Relaxed structures from a DFT study of interstitial C near the interface of Al2O3 on 4H-SiC(0001)

They can include metastable forms and reference structures, such as a clean host or a free molecule. Learned potentials proposed many of the starting structures, and made any amorphous part.

A periodic cell (Al50C76H4O81Si75), relaxed in r2SCAN:
286
Lattice="11.0974 0 0 -0.4268 11.0892 0 0.2194 0.2714 24.2736" pbc="T T T"
C 8.19 0.834 0.117
C 7.327 3.794 0.201
C 4.3 4.515 0.214
C 6.482 6.723 0.187
C 8.73 8.961 0.234
C 5.648 9.715 0.238
C 0.061 0.174 0.297
C 10.321 3.118 0.277
C 0.475 8.241 0.294
C 2.644 10.564 0.286
C 5.203 1.583 0.353
C 2.23 2.399 0.398
C 1.275 5.266 0.375
C 9.473 6.032 0.42
C 3.485 7.507 0.365
Si 6.517 0.326 0.834
Si 8.608 2.549 0.799
Si 4.793 6.24 0.84
Si 6.924 8.472 0.768
Si 0.476 1.891 0.923
Si 5.628 3.325 0.867
Si 7.738 5.508 0.874
Si 1.726 7.029 0.889
Si 3.982 9.308 0.907
Si 0.917 9.978 0.852
Si 9.021 10.734 0.86
Si 3.516 1.132 1.007
Si 2.644 4.106 1.016
Si 9.933 7.746 1.007
Si 10.699 4.782 1.068
C 8.605 2.563 2.736
C 4.768 6.266 2.749
C 6.93 8.48 2.711
C 6.485 0.351 2.755
C 0.508 1.86 2.809
C 5.622 3.322 2.772
C 7.745 5.52 2.776
C 1.771 7.008 2.791
C 3.902 9.257 2.789
C 0.928 9.989 2.765
C 9.032 10.709 2.763
C 3.489 1.125 2.853
C 2.629 4.084 2.863
C 10.727 4.791 2.896
C 9.894 7.751 2.856
Si 1.774 0.612 3.431
Si 9.88 1.346 3.402
Si 6.904 2.073 3.388
Si 9.005 4.279 3.433
Si 6.044 5.04 3.411
Si 3.067 5.808 3.439
Si 8.173 7.249 3.412
Si 5.207 8.001 3.368
Si 2.198 8.746 3.409
Si 10.317 9.492 3.417
Si 7.329 10.205 3.386
Si 4.357 10.966 3.426
Si 3.928 2.845 3.453
Si 0.923 3.564 3.478
Si 0.075 6.524 3.472
C 1.774 0.597 5.321
C 9.883 1.341 5.304
C 6.896 2.072 5.295
C 3.917 2.825 5.335
C 9.019 4.286 5.323
C 6.04 5.038 5.306
C 3.061 5.786 5.327
C 0.073 6.514 5.347
C 8.172 7.25 5.308
C 5.194 7.994 5.282
C 2.201 8.731 5.309
C 10.316 9.481 5.31
C 7.325 10.201 5.291
C 4.34 10.95 5.315
C 0.927 3.554 5.351
Si 6.475 0.344 5.925
Si 3.484 1.09 5.938
Si 0.494 1.823 5.946
Si 8.595 2.562 5.936
Si 5.628 3.311 5.935
Si 7.746 5.527 5.935
Si 4.769 6.274 5.935
Si 9.881 7.752 5.934
Si 6.894 8.482 5.928
Si 3.912 9.222 5.931
Si 0.924 9.96 5.941
Si 9.028 10.703 5.926
Si 2.636 4.056 5.953
Si 10.732 4.783 5.953
Si 1.78 7.009 5.955
C 6.463 0.334 7.813
C 3.481 1.081 7.822
C 0.497 1.813 7.831
C 8.591 2.555 7.825
C 5.627 3.307 7.821
C 2.633 4.042 7.836
C 10.733 4.773 7.835
C 7.753 5.526 7.815
C 4.766 6.265 7.825
C 1.777 6.991 7.84
C 9.881 7.746 7.813
C 6.887 8.475 7.819
C 3.905 9.215 7.831
C 0.926 9.944 7.828
C 9.024 10.697 7.815
Si 8.157 0.825 8.448
Si 5.193 1.576 8.437
Si 10.301 3.037 8.447
Si 4.345 4.536 8.448
Si 9.456 6.024 8.449
Si 8.593 8.969 8.447
Si 10.74 11.169 8.448
Si 2.208 2.312 8.454
Si 7.331 3.813 8.457
Si 1.345 5.262 8.465
Si 6.476 6.747 8.464
Si 3.483 7.49 8.468
Si 0.49 8.217 8.46
Si 5.612 9.7 8.472
Si 2.625 10.45 8.467
C 8.132 0.81 10.348
C 5.189 1.581 10.312
C 10.286 3.014 10.329
C 4.343 4.522 10.342
C 9.47 6.028 10.319
C 8.586 8.966 10.326
C 10.741 11.146 10.337
C 2.212 2.31 10.362
C 7.338 3.824 10.367
C 1.341 5.236 10.368
C 6.48 6.733 10.351
C 3.47 7.477 10.369
C 0.495 8.195 10.357
C 5.6 9.686 10.384
C 2.62 10.454 10.38
Si 0.492 1.792 10.917
Si 8.566 2.531 10.901
Si 5.639 3.3 10.917
Si 2.638 4.032 10.942
Si 10.703 4.755 10.949
Si 9.009 10.681 10.915
Si 6.417 0.325 10.995
Si 3.497 1.097 10.971
Si 7.798 5.561 11.027
Si 4.778 6.251 10.96
Si 1.763 6.949 10.967
Si 9.868 7.745 10.961
Si 6.888 8.449 11.01
Si 3.891 9.198 10.98
Si 0.916 9.909 10.978
H 0.54 1.737 12.391
O 10.588 4.686 12.531
H 4.746 6.22 12.452
O 6.187 0.383 12.634
O 8.425 2.473 12.562
O 5.635 3.228 12.589
O 2.789 4.031 12.621
O 1.834 6.887 12.631
O 9.749 7.898 12.617
O 6.928 8.298 12.609
O 3.772 9.296 12.636
O 0.882 9.693 12.629
O 9.077 10.739 12.555
O 3.633 1.188 12.659
O 8.009 5.691 12.662
Al 4.065 2.953 13.534
Al 8.118 7.395 13.546
Al 4.24 10.864 13.485
Al 9.336 4.103 13.631
Al 6.904 2.358 13.75
Al 1.977 8.462 13.703
Al 10.141 9.425 13.689
Al 9.563 1.036 13.772
Al 2.533 5.412 13.923
O 10.327 2.614 14.097
O 10.443 11.089 14.46
O 7.957 1.021 14.608
O 5.148 1.984 14.634
O 7.735 3.755 14.6
O 8.703 8.871 14.634
O 3.941 4.407 14.706
O 2.676 10.093 14.655
O 2.793 7.058 14.759
O 0.432 8.726 14.791
O 1.252 4.514 14.915
Al 1.048 10.979 14.933
O 1.978 1.595 14.987
O 9.736 5.238 15.008
Al 0.679 2.759 15.061
O 7.583 6.787 15.203
O 5.073 10.562 15.199
Al 7.938 5.12 15.733
Al 6.682 11.2 15.796
Al 0.111 5.453 15.925
Al 3.755 9.608 16.116
Al 4.733 1.305 16.212
Al 8.067 8.334 16.188
Al 4.449 4.338 16.385
Al 2.797 7.122 16.519
O 10.834 2.289 16.578
Al 0.31 8.561 16.608
O 0.907 6.847 16.668
O 4.492 7.98 16.721
O 0.508 10.532 16.675
O 6.226 4.358 16.758
O 6.383 1.372 16.904
O 7.361 9.981 16.855
O 2.274 8.834 16.95
O 4.013 2.718 17.077
O 3.447 11.097 17.139
O 3.236 5.46 17.223
O 9.605 8.262 17.241
O 8.933 5.096 17.313
Al 0.193 0.894 17.511
O 0.371 4.532 17.468
O 7.227 7.417 17.634
Al 6.814 2.932 17.72
Al 10.004 3.517 17.721
Al 1.833 10.299 18.017
O 8.491 2.631 18.132
Al 5.575 7.766 18.097
Al 8.747 6.626 18.25
O 1.756 1.011 18.349
Al 1.894 4.863 18.277
Al 3.244 1.967 18.497
O 9.589 11.161 18.462
Al 7.086 10.229 18.646
O 0.483 8.976 18.686
O 5.466 9.47 18.766
Al 9.808 9.387 18.983
O 10.629 2.556 19.196
O 2.376 3.384 19.165
Al 9.12 1.414 19.427
O 6.15 3.525 19.36
O 5.182 6.482 19.383
O 7.4 0.697 19.494
O 4.669 1.319 19.451
O 10.057 6.982 19.492
O 8.099 9.119 19.539
O 2.689 10.285 19.535
Al 4.384 10.636 19.544
O 7.982 5.711 19.641
O 1.474 5.878 19.614
Al 0.793 7.516 19.741
Al 6.362 5.206 19.88
Al 0.991 2.756 20.127
O 2.722 7.903 20.179
Al 5.831 2.207 20.53
Al 4.103 6.988 20.783
O 10.046 9.734 20.772
Al 9.19 6.185 20.863
O 1.582 1.38 21.064
O 9.626 1.076 21.173
Al 2.668 9.476 21.152
O 0.682 4.044 21.279
O 4.405 10.209 21.263
Al 8.459 9.175 21.415
Al 1.557 5.661 21.463
O 0.39 7.166 21.538
O 4.43 2.679 21.639
O 3.396 5.508 21.587
Al -0.2 11.195 21.56
O 6.443 5.119 21.73
O 8.214 7.379 21.736
O 5.468 7.756 21.715
O 7.211 2.328 21.764
O 1.08 9.879 21.8
O 9.26 4.708 21.963
O 7.147 10.266 21.99
Al 2.976 1.568 22.189
Al 8.262 0.859 22.355
Al 7.641 3.947 22.507
Al 6.708 6.795 22.506
O 2.82 8.256 22.547
Al 5.435 9.545 22.568
Al 3.991 4.163 22.656
Al 0.191 8.603 22.669
Al 10.835 4.114 22.771
O 9.467 9.181 23.074
O 2.949 11.265 23.143
O 11.266 0.72 23.176
O 2.604 2.981 23.203
O 1.12 5.328 23.227
C 3.796 8.416 23.368
H 5.387 1.825 23.535
H 9.747 6.347 23.604

A periodic cell (Al50C76H4O81Si75, charge +2), relaxed in HSE06:
286
Lattice="11.0974 0 0 -0.4268 11.0892 0 0.2194 0.2714 24.2736" pbc="T T T"
C 8.169 0.812 0.12
C 5.564 9.651 0.133
C 7.309 3.775 0.209
C 4.291 4.476 0.241
C 6.462 6.686 0.216
C 8.694 8.941 0.22
C 0.024 0.156 0.281
C 5.18 1.562 0.346
C 10.303 3.103 0.256
C 0.45 8.233 0.266
C 2.615 10.56 0.258
C 2.216 2.391 0.379
C 1.258 5.247 0.375
C 9.456 6.011 0.424
C 3.489 7.403 0.512
Si 6.489 0.309 0.807
Si 8.591 2.531 0.809
Si 6.894 8.437 0.769
Si 0.459 1.876 0.909
Si 5.624 3.287 0.89
Si 7.731 5.474 0.901
Si 4.841 6.116 0.917
Si 3.951 9.39 0.949
Si 0.884 9.976 0.851
Si 8.996 10.713 0.878
Si 3.493 1.132 1.014
Si 2.625 4.081 1.036
Si 1.559 6.982 0.996
Si 9.893 7.729 1.007
Si 10.67 4.75 1.081
C 6.463 0.314 2.726
C 8.591 2.541 2.733
C 6.903 8.467 2.695
C 0.491 1.84 2.793
C 5.609 3.296 2.781
C 7.732 5.497 2.788
C 4.761 6.23 2.781
C 1.742 6.989 2.829
C 3.885 9.228 2.782
C 0.91 9.975 2.754
C 9.01 10.687 2.766
C 3.472 1.105 2.852
C 2.611 4.062 2.871
C 10.71 4.768 2.902
C 9.876 7.734 2.851
Si 1.755 0.597 3.436
Si 9.866 1.326 3.405
Si 6.892 2.043 3.388
Si 8.989 4.253 3.448
Si 6.042 5.005 3.444
Si 8.154 7.231 3.416
Si 5.199 7.975 3.383
Si 2.169 8.739 3.426
Si 10.297 9.475 3.424
Si 7.311 10.185 3.39
Si 4.342 10.955 3.435
Si 3.914 2.823 3.467
Si 0.904 3.539 3.488
Si 3.052 5.775 3.466
Si 0.033 6.498 3.501
C 1.761 0.581 5.315
C 9.871 1.323 5.298
C 6.883 2.046 5.286
C 3.905 2.807 5.337
C 9.005 4.266 5.326
C 6.03 5.015 5.318
C 3.047 5.768 5.335
C 8.156 7.235 5.302
C 5.179 7.976 5.279
C 2.188 8.716 5.307
C 10.304 9.464 5.306
C 7.309 10.182 5.284
C 4.327 10.93 5.309
C 0.913 3.535 5.351
C 0.054 6.495 5.356
Si 6.463 0.323 5.93
Si 3.47 1.073 5.941
Si 8.582 2.54 5.939
Si 5.618 3.287 5.943
Si 7.736 5.51 5.943
Si 4.759 6.255 5.945
Si 9.865 7.739 5.941
Si 6.881 8.466 5.934
Si 3.9 9.205 5.937
Si 0.91 9.946 5.946
Si 9.014 10.687 5.927
Si 0.48 1.805 5.95
Si 2.622 4.035 5.962
Si 10.718 4.761 5.963
Si 1.764 6.993 5.963
C 6.452 0.316 7.809
C 3.472 1.066 7.817
C 0.488 1.798 7.826
C 8.58 2.539 7.82
C 5.621 3.29 7.818
C 2.624 4.026 7.834
C 10.723 4.758 7.834
C 7.745 5.513 7.813
C 4.758 6.251 7.823
C 1.766 6.977 7.837
C 9.87 7.734 7.811
C 6.877 8.46 7.814
C 3.895 9.2 7.825
C 0.917 9.93 7.823
C 9.013 10.683 7.808
Si 8.147 0.81 8.449
Si 5.184 1.56 8.436
Si 10.291 3.022 8.444
Si 4.338 4.52 8.446
Si 8.582 8.956 8.446
Si 10.73 11.155 8.443
Si 2.2 2.297 8.455
Si 7.325 3.8 8.457
Si 1.336 5.248 8.466
Si 9.448 6.011 8.45
Si 6.469 6.734 8.465
Si 3.473 7.475 8.465
Si 0.48 8.205 8.46
Si 5.602 9.683 8.472
Si 2.616 10.437 8.466
C 8.123 0.799 10.345
C 5.184 1.57 10.305
C 10.28 3.002 10.319
C 4.341 4.51 10.332
C 9.467 6.021 10.314
C 6.475 6.723 10.345
C 8.579 8.957 10.319
C 10.735 11.136 10.323
C 2.207 2.299 10.357
C 7.337 3.818 10.36
C 1.337 5.224 10.363
C 3.464 7.465 10.357
C 0.491 8.186 10.351
C 5.59 9.67 10.377
C 2.615 10.446 10.372
Si 0.484 1.781 10.904
Si 8.562 2.523 10.895
Si 5.641 3.289 10.904
Si 2.637 4.022 10.935
Si 10.697 4.743 10.938
Si 4.772 6.239 10.948
Si 9.005 10.673 10.905
Si 6.407 0.309 10.988
Si 3.495 1.091 10.968
Si 7.796 5.557 11.025
Si 1.76 6.937 10.96
Si 9.864 7.739 10.953
Si 6.884 8.438 11.005
Si 3.88 9.184 10.967
Si 0.911 9.903 10.964
H 0.523 1.723 12.377
H 4.74 6.212 12.438
O 10.587 4.674 12.517
O 9.09 10.738 12.542
O 6.168 0.345 12.618
O 8.435 2.475 12.556
O 5.652 3.223 12.574
O 2.803 4.028 12.61
O 1.846 6.882 12.621
O 9.755 7.903 12.606
O 6.931 8.296 12.602
O 3.737 9.277 12.627
O 0.885 9.7 12.615
O 3.639 1.189 12.654
O 8.009 5.704 12.654
Al 4.091 2.964 13.516
Al 8.129 7.402 13.534
Al 4.228 10.856 13.467
Al 9.36 4.086 13.627
Al 2.023 8.474 13.664
Al 10.151 9.434 13.663
Al 9.568 1.035 13.755
Al 6.92 2.386 13.751
Al 2.553 5.414 13.904
O 10.341 2.603 14.095
O 10.434 11.086 14.462
O 7.96 1.035 14.589
O 5.173 2.017 14.633
O 7.759 3.769 14.598
O 8.732 8.873 14.627
O 2.706 10.106 14.65
O 3.957 4.419 14.686
O 2.824 7.068 14.737
O 0.476 8.776 14.777
O 1.28 4.503 14.91
Al 1.042 10.943 14.904
O 1.968 1.558 15.004
Al 0.698 2.746 15.046
O 9.769 5.221 15.009
O 7.624 6.803 15.213
O 5.076 10.594 15.202
Al 7.992 5.138 15.713
Al 6.694 11.217 15.778
Al 0.148 5.446 15.909
Al 3.772 9.621 16.102
Al 4.755 1.308 16.194
Al 8.106 8.351 16.179
Al 4.466 4.34 16.359
Al 2.821 7.131 16.49
O 10.861 2.321 16.587
O 0.932 6.857 16.637
Al 0.345 8.567 16.576
O 4.51 8.009 16.73
O 0.52 10.528 16.682
O 6.23 4.368 16.761
O 7.393 10.009 16.844
O 6.401 1.38 16.906
O 2.289 8.842 16.944
O 4.02 2.723 17.056
O 3.266 5.479 17.218
O 3.498 11.093 17.17
O 8.957 5.12 17.311
O 9.645 8.278 17.262
Al 0.225 0.909 17.479
O 0.391 4.571 17.484
O 7.266 7.46 17.646
Al 6.837 2.95 17.695
Al 10.028 3.545 17.712
Al 1.855 10.322 17.982
O 8.513 2.651 18.113
Al 5.614 7.811 18.081
Al 8.78 6.645 18.236
O 1.776 1.033 18.345
Al 1.918 4.906 18.269
Al 3.25 2.011 18.478
O 9.637 11.187 18.477
Al 7.133 10.276 18.623
O 0.522 8.988 18.724
O 5.52 9.5 18.78
Al 9.855 9.413 18.97
O 10.635 2.611 19.21
O 2.387 3.422 19.17
Al 9.151 1.454 19.399
O 6.176 3.547 19.358
O 5.232 6.555 19.43
Al 4.41 10.698 19.446
O 7.419 0.737 19.494
O 4.673 1.371 19.452
O 10.061 6.99 19.541
O 8.153 9.189 19.55
O 2.722 10.32 19.496
O 7.981 5.724 19.617
O 1.551 5.949 19.619
Al 0.776 7.538 19.768
Al 6.372 5.221 19.863
Al 1.001 2.796 20.124
O 2.779 7.974 20.336
Al 5.876 2.223 20.511
Al 4.153 7.02 20.795
O 10.122 9.685 20.829
Al 9.127 6.195 20.857
O 9.683 1.088 21.134
O 1.599 1.428 21.096
Al 2.69 9.604 21.093
O 4.439 10.296 21.23
O 0.688 4.093 21.282
Al 8.5 9.187 21.39
Al 1.574 5.688 21.46
Al -0.169 11.242 21.541
O 0.47 7.219 21.566
O 4.469 2.703 21.654
O 6.425 5.17 21.731
O 3.417 5.576 21.652
O 8.145 7.411 21.713
O 7.256 2.36 21.76
O 1.135 9.94 21.827
O 5.383 7.872 21.892
O 9.242 4.751 21.974
O 7.239 10.343 21.951
Al 3.027 1.601 22.184
Al 8.364 0.932 22.352
Al 5.633 9.699 22.39
Al 7.628 3.98 22.514
Al 6.674 6.825 22.538
Al 0.116 8.679 22.611
Al 4.011 4.176 22.668
O 2.93 8.514 22.657
Al 10.822 4.157 22.765
O 9.416 9.143 23.092
O 11.116 0.63 23.177
O 2.623 2.987 23.214
O 1.119 5.351 23.248
O 2.968 11.287 23.154
H 5.364 1.841 23.529
H 9.721 6.322 23.608
C 3.375 8.057 23.621

A periodic cell (Al50C76H4O81Si75, charge +1, net moment 1 μB), relaxed in HSE06:
286
Lattice="11.0974 0 0 -0.4268 11.0892 0 0.2194 0.2714 24.2736" pbc="T T T"
C 8.176 0.824 0.119
C 7.315 3.787 0.208
C 4.292 4.504 0.234
C 6.471 6.705 0.205
C 8.717 8.95 0.218
C 5.6 9.678 0.179
C 0.04 0.167 0.289
C 10.309 3.113 0.27
C 0.464 8.237 0.294
C 2.629 10.564 0.273
C 5.186 1.576 0.351
C 2.221 2.398 0.393
C 1.264 5.257 0.373
C 9.462 6.023 0.427
C 3.461 7.46 0.445
Si 6.497 0.32 0.816
Si 8.597 2.542 0.807
Si 6.913 8.451 0.768
Si 0.466 1.885 0.92
Si 5.621 3.312 0.882
Si 7.733 5.493 0.893
Si 4.805 6.197 0.882
Si 1.663 7.009 0.947
Si 3.956 9.33 0.932
Si 0.899 9.979 0.856
Si 9.008 10.723 0.87
Si 3.501 1.132 1.016
Si 2.631 4.098 1.033
Si 9.914 7.738 1.012
Si 10.684 4.769 1.078
C 6.469 0.331 2.736
C 8.595 2.553 2.735
C 6.913 8.476 2.701
C 0.496 1.851 2.804
C 5.612 3.311 2.778
C 7.735 5.51 2.785
C 4.759 6.251 2.768
C 1.75 6.998 2.817
C 3.89 9.245 2.791
C 0.916 9.984 2.763
C 9.017 10.698 2.765
C 3.477 1.117 2.857
C 2.617 4.075 2.872
C 10.715 4.781 2.902
C 9.881 7.744 2.857
Si 1.761 0.606 3.436
Si 9.87 1.337 3.404
Si 6.894 2.059 3.386
Si 8.994 4.267 3.442
Si 6.038 5.025 3.428
Si 8.16 7.242 3.415
Si 5.198 7.99 3.377
Si 2.179 8.741 3.42
Si 10.304 9.484 3.422
Si 7.317 10.196 3.387
Si 4.345 10.961 3.432
Si 3.917 2.836 3.462
Si 0.91 3.553 3.485
Si 3.055 5.795 3.456
Si 0.052 6.513 3.489
C 1.765 0.59 5.32
C 9.874 1.333 5.301
C 6.886 2.059 5.288
C 3.908 2.817 5.337
C 9.009 4.277 5.325
C 6.032 5.028 5.311
C 3.051 5.779 5.334
C 8.16 7.244 5.304
C 5.184 7.987 5.28
C 2.191 8.725 5.31
C 10.307 9.474 5.309
C 7.314 10.193 5.286
C 4.331 10.941 5.312
C 0.917 3.545 5.353
C 0.06 6.505 5.354
Si 6.466 0.334 5.926
Si 3.474 1.083 5.939
Si 0.484 1.815 5.948
Si 8.585 2.551 5.936
Si 5.621 3.301 5.937
Si 7.737 5.52 5.937
Si 4.761 6.266 5.94
Si 9.87 7.747 5.937
Si 6.884 8.476 5.93
Si 3.903 9.215 5.934
Si 0.914 9.954 5.943
Si 9.018 10.697 5.926
Si 2.626 4.046 5.958
Si 10.722 4.773 5.958
Si 1.768 7.002 5.959
C 6.455 0.326 7.81
C 3.475 1.075 7.819
C 0.49 1.806 7.828
C 8.582 2.548 7.82
C 5.623 3.299 7.817
C 2.626 4.035 7.835
C 10.726 4.766 7.833
C 7.747 5.521 7.811
C 4.759 6.26 7.823
C 1.769 6.985 7.838
C 9.873 7.741 7.81
C 6.88 8.47 7.814
C 3.897 9.209 7.827
C 0.919 9.937 7.824
C 9.016 10.691 7.81
Si 8.149 0.819 8.447
Si 5.186 1.569 8.434
Si 10.293 3.03 8.442
Si 4.34 4.529 8.444
Si 9.45 6.019 8.447
Si 8.585 8.964 8.443
Si 10.732 11.162 8.443
Si 2.202 2.306 8.454
Si 7.326 3.809 8.455
Si 1.338 5.256 8.465
Si 6.47 6.742 8.461
Si 3.475 7.484 8.464
Si 0.483 8.212 8.458
Si 5.605 9.693 8.47
Si 2.618 10.445 8.465
C 8.125 0.805 10.345
C 5.185 1.576 10.305
C 10.28 3.008 10.318
C 4.342 4.517 10.333
C 9.467 6.026 10.312
C 6.476 6.73 10.341
C 0.491 8.191 10.35
C 8.581 8.963 10.318
C 10.737 11.141 10.325
C 2.208 2.305 10.358
C 7.337 3.824 10.36
C 1.337 5.23 10.365
C 3.465 7.472 10.359
C 5.592 9.678 10.376
C 2.616 10.452 10.373
Si 0.485 1.787 10.904
Si 8.563 2.529 10.895
Si 5.64 3.295 10.905
Si 2.638 4.028 10.935
Si 10.696 4.748 10.938
Si 4.774 6.247 10.947
Si 9.007 10.678 10.906
Si 6.409 0.317 10.988
Si 3.496 1.096 10.967
Si 7.795 5.563 11.021
Si 1.761 6.944 10.961
Si 9.865 7.744 10.951
Si 6.885 8.444 11.002
Si 3.883 9.192 10.969
Si 0.912 9.905 10.967
H 0.526 1.73 12.377
H 4.744 6.218 12.437
O 10.579 4.673 12.517
O 9.088 10.739 12.543
O 6.172 0.36 12.62
O 8.432 2.478 12.555
O 5.648 3.224 12.576
O 2.803 4.032 12.612
O 8.002 5.708 12.65
O 1.843 6.888 12.622
O 9.752 7.902 12.605
O 6.929 8.3 12.599
O 3.75 9.288 12.626
O 0.882 9.693 12.617
O 3.638 1.191 12.653
Al 4.086 2.959 13.519
Al 8.123 7.399 13.531
Al 4.23 10.86 13.471
Al 9.355 4.076 13.628
Al 6.915 2.374 13.748
Al 2.007 8.469 13.677
Al 10.15 9.426 13.67
Al 9.567 1.026 13.763
Al 2.547 5.407 13.914
O 10.338 2.595 14.094
O 10.435 11.078 14.463
O 7.957 1.026 14.592
O 5.165 2.005 14.632
O 7.753 3.762 14.595
O 8.723 8.867 14.624
O 3.95 4.407 14.696
O 2.813 7.057 14.743
O 2.695 10.094 14.651
O 0.464 8.761 14.784
O 1.271 4.497 14.91
Al 1.041 10.943 14.924
O 1.967 1.559 15
O 9.763 5.211 15.007
Al 0.691 2.74 15.053
O 7.618 6.791 15.204
O 5.068 10.589 15.203
Al 7.986 5.129 15.716
Al 6.688 11.21 15.784
Al 0.138 5.439 15.917
Al 3.761 9.616 16.11
Al 4.749 1.299 16.2
Al 8.095 8.339 16.177
Al 4.46 4.328 16.372
Al 2.813 7.122 16.499
O 10.853 2.303 16.585
O 0.924 6.848 16.641
Al 0.336 8.562 16.592
O 4.502 7.998 16.727
O 0.52 10.525 16.687
O 6.227 4.354 16.763
O 7.376 9.989 16.84
O 6.396 1.375 16.903
O 2.284 8.833 16.95
O 4.02 2.711 17.07
O 3.255 5.465 17.22
O 9.632 8.267 17.25
O 3.473 11.093 17.159
O 8.954 5.112 17.31
Al 0.219 0.901 17.499
O 0.387 4.549 17.478
O 7.25 7.438 17.634
Al 6.827 2.938 17.71
Al 10.022 3.529 17.717
Al 1.851 10.304 18.011
O 8.505 2.647 18.127
Al 5.6 7.792 18.085
Al 8.771 6.641 18.24
Al 1.912 4.88 18.276
O 1.772 1.013 18.359
Al 3.254 1.978 18.491
O 9.618 11.172 18.462
Al 7.122 10.243 18.626
O 0.51 8.976 18.708
O 5.501 9.483 18.782
Al 9.839 9.403 18.974
O 10.64 2.576 19.198
O 2.385 3.396 19.168
Al 9.139 1.428 19.406
O 6.16 3.541 19.363
O 5.216 6.526 19.412
O 7.431 0.701 19.482
O 4.678 1.34 19.471
O 10.063 6.985 19.52
O 8.134 9.142 19.538
O 2.716 10.298 19.531
Al 4.409 10.659 19.519
O 7.987 5.72 19.624
O 1.519 5.913 19.618
Al 0.787 7.526 19.762
Al 6.374 5.218 19.869
Al 0.998 2.776 20.129
O 2.754 7.936 20.266
Al 5.834 2.242 20.538
Al 4.131 7 20.787
O 10.083 9.727 20.788
Al 9.156 6.191 20.858
O 1.588 1.409 21.092
Al 2.677 9.534 21.143
O 9.657 1.094 21.152
O 0.684 4.071 21.283
O 4.427 10.233 21.27
Al 8.497 9.179 21.396
Al 1.565 5.676 21.465
O 3.407 5.544 21.623
O 0.43 7.192 21.555
Al -0.188 11.221 21.555
O 4.437 2.7 21.657
O 6.441 5.151 21.728
O 8.177 7.397 21.722
O 7.227 2.349 21.762
O 5.425 7.821 21.817
O 1.097 9.912 21.815
O 9.25 4.734 21.97
O 7.21 10.307 21.965
Al 2.995 1.586 22.199
Al 8.323 0.908 22.352
Al 7.635 3.968 22.513
Al 6.696 6.807 22.529
Al 5.593 9.632 22.459
O 2.797 8.36 22.616
Al 3.988 4.175 22.676
Al 0.17 8.636 22.66
Al 10.828 4.142 22.772
O 9.447 9.154 23.085
O 11.17 0.67 23.183
O 2.61 2.982 23.223
O 1.123 5.339 23.242
O 2.951 11.272 23.154
H 5.367 1.84 23.534
C 3.659 8.279 23.473
H 9.731 6.335 23.611
